DFT results

YbMg6V2O9 in P-3m1 (temperature: 300) was studied in Boltzmann equation in PET-OMat, on a structure that the potential relaxed and DFT didn't, where its direction-averaged lattice thermal conductivity at 300 K from the phonon BTE with a machine-learning interatomic potential equals 10.94 W/m·K, its isotropic average of κ_l at 300 K in the absence of isotopic disorder (MLFF-based Boltzmann transport calculation) equals 11.47 W/m·K, its mode-averaged relative phonon linewidth ⟨Γ/ω⟩ (MLFF + BTE, 300 K) equals 1.14 %, its off-diagonal fraction κ_OD/κ_L at 300 K (phonon Boltzmann transport, MLFF) equals 5.77 %, its proportion of heat-carrying phonon scattering due to 4-phonon interactions at 300 K (Peierls-Boltzmann equation, machine-learning force field) equals 7.7 % and its Λ at κ_cum/κ_L = 0.5 (MLP-based phonon BTE, 300 K) equals 11.7 nm.
Within Boltzmann equation in PET-OMat, on a structure that the potential relaxed and DFT didn't, TiPtSi in F-43m (temperature: 300) is found to have a direction-averaged lattice thermal conductivity at 300 K from the phonon BTE with a machine-learning interatomic potential of 25.94 W/m·K, a lattice thermal conductivity along the most conductive direction at 300 K from the Boltzmann transport equation with a machine-learned potential of 25.94 W/m·K, a lowest directional lattice thermal conductivity at 300 K from the Boltzmann transport equation with a machine-learning interatomic potential of 25.94 W/m·K, a κ_L,max/κ_L,min at 300 K (MLIP, BTE) of 1.00, an isotropic average of κ_l at 300 K in the absence of isotopic disorder (MLFF-based Boltzmann transport calculation) of 27.12 W/m·K and a mode-averaged relative phonon linewidth ⟨Γ/ω⟩ (MLFF + BTE, 300 K) of 0.43 %.
Ca2BeSb2 in Ibam (temperature: 300, grain: 50) was studied in Boltzmann equation in PET-MAD, on a structure that the potential relaxed and DFT didn't, where its direction-averaged lattice thermal conductivity at 300 K from the phonon BTE with a machine-learning interatomic potential equals 3.73 W/m·K, its lattice thermal conductivity along the most conductive direction at 300 K from the Boltzmann transport equation with a machine-learned potential equals 4.13 W/m·K, its lowest directional lattice thermal conductivity at 300 K from the Boltzmann transport equation with a machine-learning interatomic potential equals 3.26 W/m·K, its κ_L,max/κ_L,min at 300 K (MLIP, BTE) equals 1.27, its isotropic average of κ_l at 300 K in the absence of isotopic disorder (MLFF-based Boltzmann transport calculation) equals 3.76 W/m·K and its mode-averaged relative phonon linewidth ⟨Γ/ω⟩ (MLFF + BTE, 300 K) equals 1.26 %.
Within Boltzmann equation in PET-MAD, on a structure that the potential relaxed and DFT didn't, BiRhSe in P213 (temperature: 300) is found to have a direction-averaged lattice thermal conductivity at 300 K from the phonon BTE with a machine-learning interatomic potential of 10.12 W/m·K, a lattice thermal conductivity along the most conductive direction at 300 K from the Boltzmann transport equation with a machine-learned potential of 10.12 W/m·K, a lowest directional lattice thermal conductivity at 300 K from the Boltzmann transport equation with a machine-learning interatomic potential of 10.12 W/m·K, a κ_L,max/κ_L,min at 300 K (MLIP, BTE) of 1.00, an isotropic average of κ_l at 300 K in the absence of isotopic disorder (MLFF-based Boltzmann transport calculation) of 10.26 W/m·K and a mode-averaged relative phonon linewidth ⟨Γ/ω⟩ (MLFF + BTE, 300 K) of 0.38 %.
Within Boltzmann equation in PET-MAD, on a structure that the potential relaxed and DFT didn't, TlAlSb2 in I-42d (temperature: 300) is found to have a direction-averaged lattice thermal conductivity at 300 K from the phonon BTE with a machine-learning interatomic potential of 4.32 W/m·K, a lattice thermal conductivity along the most conductive direction at 300 K from the Boltzmann transport equation with a machine-learned potential of 4.54 W/m·K, a lowest directional lattice thermal conductivity at 300 K from the Boltzmann transport equation with a machine-learning interatomic potential of 3.88 W/m·K, a κ_L,max/κ_L,min at 300 K (MLIP, BTE) of 1.17, an isotropic average of κ_l at 300 K in the absence of isotopic disorder (MLFF-based Boltzmann transport calculation) of 4.34 W/m·K and a mode-averaged relative phonon linewidth ⟨Γ/ω⟩ (MLFF + BTE, 300 K) of 0.80 %.
Within Boltzmann equation in PET-MAD, on a structure that the potential relaxed and DFT didn't, CaBeSi in P4/nmm (temperature: 300) is found to have a direction-averaged lattice thermal conductivity at 300 K from the phonon BTE with a machine-learning interatomic potential of 7.81 W/m·K, a lattice thermal conductivity along the most conductive direction at 300 K from the Boltzmann transport equation with a machine-learned potential of 9.23 W/m·K, a lowest directional lattice thermal conductivity at 300 K from the Boltzmann transport equation with a machine-learning interatomic potential of 4.96 W/m·K, a κ_L,max/κ_L,min at 300 K (MLIP, BTE) of 1.86, an isotropic average of κ_l at 300 K in the absence of isotopic disorder (MLFF-based Boltzmann transport calculation) of 7.92 W/m·K and a mode-averaged relative phonon linewidth ⟨Γ/ω⟩ (MLFF + BTE, 300 K) of 2.89 %.
CaBe2P2 in P-3m1 (temperature: 300) was studied in Boltzmann equation in PET-MAD, on a structure that the potential relaxed and DFT didn't, where its direction-averaged lattice thermal conductivity at 300 K from the phonon BTE with a machine-learning interatomic potential equals 22.77 W/m·K, its lattice thermal conductivity along the most conductive direction at 300 K from the Boltzmann transport equation with a machine-learned potential equals 25.39 W/m·K, its lowest directional lattice thermal conductivity at 300 K from the Boltzmann transport equation with a machine-learning interatomic potential equals 17.52 W/m·K, its κ_L,max/κ_L,min at 300 K (MLIP, BTE) equals 1.45, its isotropic average of κ_l at 300 K in the absence of isotopic disorder (MLFF-based Boltzmann transport calculation) equals 23.52 W/m·K and its mode-averaged relative phonon linewidth ⟨Γ/ω⟩ (MLFF + BTE, 300 K) equals 0.65 %.
Within Boltzmann equation in PET-MAD, on a structure that the potential relaxed and DFT didn't, Sr8O7S in Fm-3m (temperature: 300) is found to have a direction-averaged lattice thermal conductivity at 300 K from the phonon BTE with a machine-learning interatomic potential of 2.84 W/m·K, a lattice thermal conductivity along the most conductive direction at 300 K from the Boltzmann transport equation with a machine-learned potential of 2.84 W/m·K, a lowest directional lattice thermal conductivity at 300 K from the Boltzmann transport equation with a machine-learning interatomic potential of 2.84 W/m·K, a κ_L,max/κ_L,min at 300 K (MLIP, BTE) of 1.00, an isotropic average of κ_l at 300 K in the absence of isotopic disorder (MLFF-based Boltzmann transport calculation) of 2.85 W/m·K and a mode-averaged relative phonon linewidth ⟨Γ/ω⟩ (MLFF + BTE, 300 K) of 6.18 %.
Within Boltzmann equation in PET-MAD, on a structure that the potential relaxed and DFT didn't, Sr3PbHf4O12 in Pm (temperature: 300) is found to have a direction-averaged lattice thermal conductivity at 300 K from the phonon BTE with a machine-learning interatomic potential of 2.13 W/m·K, a lattice thermal conductivity along the most conductive direction at 300 K from the Boltzmann transport equation with a machine-learned potential of 2.34 W/m·K, a lowest directional lattice thermal conductivity at 300 K from the Boltzmann transport equation with a machine-learning interatomic potential of 1.87 W/m·K, a κ_L,max/κ_L,min at 300 K (MLIP, BTE) of 1.25, an isotropic average of κ_l at 300 K in the absence of isotopic disorder (MLFF-based Boltzmann transport calculation) of 2.14 W/m·K and a mode-averaged relative phonon linewidth ⟨Γ/ω⟩ (MLFF + BTE, 300 K) of 3.95 %.
Ga2Se5 in C2 (temperature: 300) was studied in Boltzmann equation in PET-MAD, on a structure that the potential relaxed and DFT didn't, where its direction-averaged lattice thermal conductivity at 300 K from the phonon BTE with a machine-learning interatomic potential equals 3.23 W/m·K, its lattice thermal conductivity along the most conductive direction at 300 K from the Boltzmann transport equation with a machine-learned potential equals 7.48 W/m·K, its lowest directional lattice thermal conductivity at 300 K from the Boltzmann transport equation with a machine-learning interatomic potential equals 0.37 W/m·K, its κ_L,max/κ_L,min at 300 K (MLIP, BTE) equals 20.15, its isotropic average of κ_l at 300 K in the absence of isotopic disorder (MLFF-based Boltzmann transport calculation) equals 3.28 W/m·K and its mode-averaged relative phonon linewidth ⟨Γ/ω⟩ (MLFF + BTE, 300 K) equals 1.79 %.
Within Boltzmann equation in PET-MAD, on a structure that the potential relaxed and DFT didn't, KTlGa2Te3 in P2/m (temperature: 300) is found to have a direction-averaged lattice thermal conductivity at 300 K from the phonon BTE with a machine-learning interatomic potential of 0.23 W/m·K, a lattice thermal conductivity along the most conductive direction at 300 K from the Boltzmann transport equation with a machine-learned potential of 0.28 W/m·K, a lowest directional lattice thermal conductivity at 300 K from the Boltzmann transport equation with a machine-learning interatomic potential of 0.19 W/m·K, a κ_L,max/κ_L,min at 300 K (MLIP, BTE) of 1.46, an isotropic average of κ_l at 300 K in the absence of isotopic disorder (MLFF-based Boltzmann transport calculation) of 0.23 W/m·K and a mode-averaged relative phonon linewidth ⟨Γ/ω⟩ (MLFF + BTE, 300 K) of 7.64 %.
Within Boltzmann equation in PET-OMat, on a structure that the potential relaxed and DFT didn't, NiPtTeO6 in P312 (temperature: 300) is found to have a direction-averaged lattice thermal conductivity at 300 K from the phonon BTE with a machine-learning interatomic potential of 11.18 W/m·K, a lattice thermal conductivity along the most conductive direction at 300 K from the Boltzmann transport equation with a machine-learned potential of 13.73 W/m·K, a lowest directional lattice thermal conductivity at 300 K from the Boltzmann transport equation with a machine-learning interatomic potential of 6.07 W/m·K, a κ_L,max/κ_L,min at 300 K (MLIP, BTE) of 2.26, an isotropic average of κ_l at 300 K in the absence of isotopic disorder (MLFF-based Boltzmann transport calculation) of 11.35 W/m·K and a mode-averaged relative phonon linewidth ⟨Γ/ω⟩ (MLFF + BTE, 300 K) of 0.88 %.
CdNiPd2O6 in Cmmm (temperature: 300) was studied in Boltzmann equation in PET-MAD, on a structure that the potential relaxed and DFT didn't, where its direction-averaged lattice thermal conductivity at 300 K from the phonon BTE with a machine-learning interatomic potential equals 25.54 W/m·K, its lattice thermal conductivity along the most conductive direction at 300 K from the Boltzmann transport equation with a machine-learned potential equals 30.33 W/m·K, its lowest directional lattice thermal conductivity at 300 K from the Boltzmann transport equation with a machine-learning interatomic potential equals 21.90 W/m·K, its κ_L,max/κ_L,min at 300 K (MLIP, BTE) equals 1.39, its isotropic average of κ_l at 300 K in the absence of isotopic disorder (MLFF-based Boltzmann transport calculation) equals 26.35 W/m·K and its mode-averaged relative phonon linewidth ⟨Γ/ω⟩ (MLFF + BTE, 300 K) equals 0.85 %.
Within Boltzmann equation in PET-MAD, on a structure that the potential relaxed and DFT didn't, CaTiPt2Sb2 in I-42d (temperature: 300) is found to have a direction-averaged lattice thermal conductivity at 300 K from the phonon BTE with a machine-learning interatomic potential of 3.24 W/m·K, a lattice thermal conductivity along the most conductive direction at 300 K from the Boltzmann transport equation with a machine-learned potential of 3.24 W/m·K, a lowest directional lattice thermal conductivity at 300 K from the Boltzmann transport equation with a machine-learning interatomic potential of 3.23 W/m·K, a κ_L,max/κ_L,min at 300 K (MLIP, BTE) of 1.00, an isotropic average of κ_l at 300 K in the absence of isotopic disorder (MLFF-based Boltzmann transport calculation) of 3.28 W/m·K and a mode-averaged relative phonon linewidth ⟨Γ/ω⟩ (MLFF + BTE, 300 K) of 1.00 %.
Within Boltzmann equation in PET-OMat, on a structure that the potential relaxed and DFT didn't, TlPbBi2NiNb3O13 in P1 (temperature: 300) (remark: without scattering by spins) is found to have a direction-averaged lattice thermal conductivity at 300 K from the phonon BTE with a machine-learning interatomic potential of 1.17 W/m·K, a lattice thermal conductivity along the most conductive direction at 300 K from the Boltzmann transport equation with a machine-learned potential of 1.23 W/m·K, a lowest directional lattice thermal conductivity at 300 K from the Boltzmann transport equation with a machine-learning interatomic potential of 1.10 W/m·K, a κ_L,max/κ_L,min at 300 K (MLIP, BTE) of 1.12, an isotropic average of κ_l at 300 K in the absence of isotopic disorder (MLFF-based Boltzmann transport calculation) of 1.17 W/m·K and an a-axis lattice thermal conductivity at 300 K (BTE, machine-learned potential) of 1.19 W/m·K.
ordered Mg0.5Cd0.5Sb in P21/c (temperature: 300) was studied in Boltzmann equation in PET-MAD, on a structure that the potential relaxed and DFT didn't, where its direction-averaged lattice thermal conductivity at 300 K from the phonon BTE with a machine-learning interatomic potential equals 1.27 W/m·K, its lattice thermal conductivity along the most conductive direction at 300 K from the Boltzmann transport equation with a machine-learned potential equals 1.40 W/m·K, its lowest directional lattice thermal conductivity at 300 K from the Boltzmann transport equation with a machine-learning interatomic potential equals 1.11 W/m·K, its κ_L,max/κ_L,min at 300 K (MLIP, BTE) equals 1.26, its isotropic average of κ_l at 300 K in the absence of isotopic disorder (MLFF-based Boltzmann transport calculation) equals 1.27 W/m·K and its mode-averaged relative phonon linewidth ⟨Γ/ω⟩ (MLFF + BTE, 300 K) equals 3.60 %.
LaZnAsO in R-3m (temperature: 300) was studied in Boltzmann equation in PET-MAD, on a structure that the potential relaxed and DFT didn't, where its direction-averaged lattice thermal conductivity at 300 K from the phonon BTE with a machine-learning interatomic potential equals 6.03 W/m·K, its lattice thermal conductivity along the most conductive direction at 300 K from the Boltzmann transport equation with a machine-learned potential equals 7.09 W/m·K, its lowest directional lattice thermal conductivity at 300 K from the Boltzmann transport equation with a machine-learning interatomic potential equals 3.91 W/m·K, its κ_L,max/κ_L,min at 300 K (MLIP, BTE) equals 1.81, its isotropic average of κ_l at 300 K in the absence of isotopic disorder (MLFF-based Boltzmann transport calculation) equals 6.08 W/m·K and its mode-averaged relative phonon linewidth ⟨Γ/ω⟩ (MLFF + BTE, 300 K) equals 2.31 %.
Within Boltzmann equation in PET-MAD, on a structure that the potential relaxed and DFT didn't, LiSrN in P42/mmc (temperature: 300) is found to have a direction-averaged lattice thermal conductivity at 300 K from the phonon BTE with a machine-learning interatomic potential of 11.33 W/m·K, a lattice thermal conductivity along the most conductive direction at 300 K from the Boltzmann transport equation with a machine-learned potential of 13.08 W/m·K, a lowest directional lattice thermal conductivity at 300 K from the Boltzmann transport equation with a machine-learning interatomic potential of 7.82 W/m·K, a κ_L,max/κ_L,min at 300 K (MLIP, BTE) of 1.67, an isotropic average of κ_l at 300 K in the absence of isotopic disorder (MLFF-based Boltzmann transport calculation) of 11.53 W/m·K and a mode-averaged relative phonon linewidth ⟨Γ/ω⟩ (MLFF + BTE, 300 K) of 1.90 %.
Within Boltzmann equation in PET-MAD, on a structure that the potential relaxed and DFT didn't, LiGaGeSi2As2 in R3m (temperature: 300) is found to have a direction-averaged lattice thermal conductivity at 300 K from the phonon BTE with a machine-learning interatomic potential of 18.34 W/m·K, a lattice thermal conductivity along the most conductive direction at 300 K from the Boltzmann transport equation with a machine-learned potential of 24.84 W/m·K, a lowest directional lattice thermal conductivity at 300 K from the Boltzmann transport equation with a machine-learning interatomic potential of 5.33 W/m·K, a κ_L,max/κ_L,min at 300 K (MLIP, BTE) of 4.66, an isotropic average of κ_l at 300 K in the absence of isotopic disorder (MLFF-based Boltzmann transport calculation) of 19.19 W/m·K and a mode-averaged relative phonon linewidth ⟨Γ/ω⟩ (MLFF + BTE, 300 K) of 0.83 %.
NiAlO2 in R-3m (temperature: 300) was studied in Boltzmann equation in PET-OMat, on a structure that the potential relaxed and DFT didn't, where its direction-averaged lattice thermal conductivity at 300 K from the phonon BTE with a machine-learning interatomic potential equals 31.42 W/m·K, its lattice thermal conductivity along the most conductive direction at 300 K from the Boltzmann transport equation with a machine-learned potential equals 38.35 W/m·K, its lowest directional lattice thermal conductivity at 300 K from the Boltzmann transport equation with a machine-learning interatomic potential equals 27.96 W/m·K, its κ_L,max/κ_L,min at 300 K (MLIP, BTE) equals 1.37, its isotropic average of κ_l at 300 K in the absence of isotopic disorder (MLFF-based Boltzmann transport calculation) equals 32.11 W/m·K and its mode-averaged relative phonon linewidth ⟨Γ/ω⟩ (MLFF + BTE, 300 K) equals 5.45 %.
Cs4AgDyTe4 in Pban (temperature: 300) was studied in Boltzmann equation in PET-OMat, on a structure that the potential relaxed and DFT didn't, where its direction-averaged lattice thermal conductivity at 300 K from the phonon BTE with a machine-learning interatomic potential equals 0.34 W/m·K, its lattice thermal conductivity along the most conductive direction at 300 K from the Boltzmann transport equation with a machine-learned potential equals 0.50 W/m·K, its lowest directional lattice thermal conductivity at 300 K from the Boltzmann transport equation with a machine-learning interatomic potential equals 0.22 W/m·K, its κ_L,max/κ_L,min at 300 K (MLIP, BTE) equals 2.22, its isotropic average of κ_l at 300 K in the absence of isotopic disorder (MLFF-based Boltzmann transport calculation) equals 0.34 W/m·K and its mode-averaged relative phonon linewidth ⟨Γ/ω⟩ (MLFF + BTE, 300 K) equals 7.10 %.
Within Boltzmann equation in PET-MAD, on a structure that the potential relaxed and DFT didn't, ordered LuBr2.5Cl0.5 in Pnc2 (temperature: 300) is found to have a direction-averaged lattice thermal conductivity at 300 K from the phonon BTE with a machine-learning interatomic potential of 0.78 W/m·K, a lattice thermal conductivity along the most conductive direction at 300 K from the Boltzmann transport equation with a machine-learned potential of 0.99 W/m·K, a lowest directional lattice thermal conductivity at 300 K from the Boltzmann transport equation with a machine-learning interatomic potential of 0.56 W/m·K, a κ_L,max/κ_L,min at 300 K (MLIP, BTE) of 1.77, an isotropic average of κ_l at 300 K in the absence of isotopic disorder (MLFF-based Boltzmann transport calculation) of 0.78 W/m·K and a mode-averaged relative phonon linewidth ⟨Γ/ω⟩ (MLFF + BTE, 300 K) of 3.28 %.
Within Boltzmann equation in PET-MAD, on a structure that the potential relaxed and DFT didn't, CoAlO3 in R-3 (temperature: 300) is found to have a direction-averaged lattice thermal conductivity at 300 K from the phonon BTE with a machine-learning interatomic potential of 35.46 W/m·K, a lattice thermal conductivity along the most conductive direction at 300 K from the Boltzmann transport equation with a machine-learned potential of 36.12 W/m·K, a lowest directional lattice thermal conductivity at 300 K from the Boltzmann transport equation with a machine-learning interatomic potential of 34.14 W/m·K, a κ_L,max/κ_L,min at 300 K (MLIP, BTE) of 1.06, an isotropic average of κ_l at 300 K in the absence of isotopic disorder (MLFF-based Boltzmann transport calculation) of 35.49 W/m·K and a mode-averaged relative phonon linewidth ⟨Γ/ω⟩ (MLFF + BTE, 300 K) of 0.55 %.
Within Boltzmann equation in PET-MAD, on a structure that the potential relaxed and DFT didn't, Ba2ScTaO6 in Fm-3m (temperature: 300) is found to have a direction-averaged lattice thermal conductivity at 300 K from the phonon BTE with a machine-learning interatomic potential of 7.68 W/m·K, a lattice thermal conductivity along the most conductive direction at 300 K from the Boltzmann transport equation with a machine-learned potential of 7.68 W/m·K, a lowest directional lattice thermal conductivity at 300 K from the Boltzmann transport equation with a machine-learning interatomic potential of 7.68 W/m·K, a κ_L,max/κ_L,min at 300 K (MLIP, BTE) of 1.00, an isotropic average of κ_l at 300 K in the absence of isotopic disorder (MLFF-based Boltzmann transport calculation) of 7.71 W/m·K and a mode-averaged relative phonon linewidth ⟨Γ/ω⟩ (MLFF + BTE, 300 K) of 1.84 %.
Na2AgAl3Te6 in C2/c (temperature: 300) was studied in Boltzmann equation in PET-MAD, on a structure that the potential relaxed and DFT didn't, where its direction-averaged lattice thermal conductivity at 300 K from the phonon BTE with a machine-learning interatomic potential equals 0.34 W/m·K, its lattice thermal conductivity along the most conductive direction at 300 K from the Boltzmann transport equation with a machine-learned potential equals 0.41 W/m·K, its lowest directional lattice thermal conductivity at 300 K from the Boltzmann transport equation with a machine-learning interatomic potential equals 0.23 W/m·K, its κ_L,max/κ_L,min at 300 K (MLIP, BTE) equals 1.83, its isotropic average of κ_l at 300 K in the absence of isotopic disorder (MLFF-based Boltzmann transport calculation) equals 0.34 W/m·K and its mode-averaged relative phonon linewidth ⟨Γ/ω⟩ (MLFF + BTE, 300 K) equals 7.50 %.
Within Boltzmann equation in PET-MAD, on a structure that the potential relaxed and DFT didn't, TlHfVO5 in P-1 (temperature: 300) is found to have a direction-averaged lattice thermal conductivity at 300 K from the phonon BTE with a machine-learning interatomic potential of 2.62 W/m·K, a lattice thermal conductivity along the most conductive direction at 300 K from the Boltzmann transport equation with a machine-learned potential of 3.08 W/m·K, a lowest directional lattice thermal conductivity at 300 K from the Boltzmann transport equation with a machine-learning interatomic potential of 2.10 W/m·K, a κ_L,max/κ_L,min at 300 K (MLIP, BTE) of 1.47, an isotropic average of κ_l at 300 K in the absence of isotopic disorder (MLFF-based Boltzmann transport calculation) of 2.63 W/m·K and a mode-averaged relative phonon linewidth ⟨Γ/ω⟩ (MLFF + BTE, 300 K) of 2.43 %.
Within Boltzmann equation in PET-OMat, on a structure that the potential relaxed and DFT didn't, triclinic iron(III) vanadate (temperature: 300) (remark: without scattering by spins) is found to have a direction-averaged lattice thermal conductivity at 300 K from the phonon BTE with a machine-learning interatomic potential of 3.76 W/m·K, a lattice thermal conductivity along the most conductive direction at 300 K from the Boltzmann transport equation with a machine-learned potential of 4.48 W/m·K, a lowest directional lattice thermal conductivity at 300 K from the Boltzmann transport equation with a machine-learning interatomic potential of 3.21 W/m·K, a κ_L,max/κ_L,min at 300 K (MLIP, BTE) of 1.40, an isotropic average of κ_l at 300 K in the absence of isotopic disorder (MLFF-based Boltzmann transport calculation) of 3.76 W/m·K and an a-axis lattice thermal conductivity at 300 K (BTE, machine-learned potential) of 4.32 W/m·K.
Within Boltzmann equation in PET-MAD, on a structure that the potential relaxed and DFT didn't, PtSnSe in Pca21 (temperature: 300) is found to have a direction-averaged lattice thermal conductivity at 300 K from the phonon BTE with a machine-learning interatomic potential of 11.72 W/m·K, a lattice thermal conductivity along the most conductive direction at 300 K from the Boltzmann transport equation with a machine-learned potential of 12.33 W/m·K, a lowest directional lattice thermal conductivity at 300 K from the Boltzmann transport equation with a machine-learning interatomic potential of 10.55 W/m·K, a κ_L,max/κ_L,min at 300 K (MLIP, BTE) of 1.17, an isotropic average of κ_l at 300 K in the absence of isotopic disorder (MLFF-based Boltzmann transport calculation) of 11.96 W/m·K and a mode-averaged relative phonon linewidth ⟨Γ/ω⟩ (MLFF + BTE, 300 K) of 0.44 %.
Be5PoTe4 in R3m (temperature: 300) was studied in Boltzmann equation in PET-MAD, on a structure that the potential relaxed and DFT didn't, where its direction-averaged lattice thermal conductivity at 300 K from the phonon BTE with a machine-learning interatomic potential equals 32.94 W/m·K, its isotropic average of κ_l at 300 K in the absence of isotopic disorder (MLFF-based Boltzmann transport calculation) equals 45.61 W/m·K, its mode-averaged relative phonon linewidth ⟨Γ/ω⟩ (MLFF + BTE, 300 K) equals 0.38 %, its proportion of heat-carrying phonon scattering due to 4-phonon interactions at 300 K (Peierls-Boltzmann equation, machine-learning force field) equals 12.0 % and its Λ at κ_cum/κ_L = 0.5 (MLP-based phonon BTE, 300 K) equals 113.4 nm.
YHSe in P-6m2 (temperature: 300, grain: 20) was studied in Boltzmann equation in PET-MAD, on a structure that the potential relaxed and DFT didn't, where its direction-averaged lattice thermal conductivity at 300 K from the phonon BTE with a machine-learning interatomic potential equals 18.57 W/m·K, its lattice thermal conductivity along the most conductive direction at 300 K from the Boltzmann transport equation with a machine-learned potential equals 21.25 W/m·K, its lowest directional lattice thermal conductivity at 300 K from the Boltzmann transport equation with a machine-learning interatomic potential equals 17.23 W/m·K, its κ_L,max/κ_L,min at 300 K (MLIP, BTE) equals 1.23, its isotropic average of κ_l at 300 K in the absence of isotopic disorder (MLFF-based Boltzmann transport calculation) equals 22.04 W/m·K and its mode-averaged relative phonon linewidth ⟨Γ/ω⟩ (MLFF + BTE, 300 K) equals 0.34 %.
ordered Ge0.5Si1.5As in C2/m (temperature: 300) was studied in Boltzmann equation in PET-MAD, on a structure that the potential relaxed and DFT didn't, where its direction-averaged lattice thermal conductivity at 300 K from the phonon BTE with a machine-learning interatomic potential equals 24.44 W/m·K, its lattice thermal conductivity along the most conductive direction at 300 K from the Boltzmann transport equation with a machine-learned potential equals 42.20 W/m·K, its lowest directional lattice thermal conductivity at 300 K from the Boltzmann transport equation with a machine-learning interatomic potential equals 9.69 W/m·K, its κ_L,max/κ_L,min at 300 K (MLIP, BTE) equals 4.35, its isotropic average of κ_l at 300 K in the absence of isotopic disorder (MLFF-based Boltzmann transport calculation) equals 25.15 W/m·K and its mode-averaged relative phonon linewidth ⟨Γ/ω⟩ (MLFF + BTE, 300 K) equals 0.50 %.
Within Boltzmann equation in PET-MAD, on a structure that the potential relaxed and DFT didn't, lanthanum stannate in Fd-3m (temperature: 300) is found to have a direction-averaged lattice thermal conductivity at 300 K from the phonon BTE with a machine-learning interatomic potential of 5.97 W/m·K, a lattice thermal conductivity along the most conductive direction at 300 K from the Boltzmann transport equation with a machine-learned potential of 5.97 W/m·K, a lowest directional lattice thermal conductivity at 300 K from the Boltzmann transport equation with a machine-learning interatomic potential of 5.97 W/m·K, a κ_L,max/κ_L,min at 300 K (MLIP, BTE) of 1.00, an isotropic average of κ_l at 300 K in the absence of isotopic disorder (MLFF-based Boltzmann transport calculation) of 5.99 W/m·K and a mode-averaged relative phonon linewidth ⟨Γ/ω⟩ (MLFF + BTE, 300 K) of 2.19 %.